Computed values

At the r²SCAN-D4//ωB97X-D3(BJ) level, cleavage of the CFBr–CF₂ bond in gas-phase C₂F₃Br (parent molecule: bromotrifluoroethylene) (remark: not checked against measurements) shows a BDE at 0 K of 3.74 eV.